## Tb4ZnSi3 in Pmm2
r2SCAN results
remark: 4f moments left out; the magnetic order is undecided
largest atomic moment: 0.10 μB
magnetisation: 0.00 T
size of the spin polarisation at Fermi level: 10 %
lead of parallel spins over the best other order: 0.0 meV per magnetic atom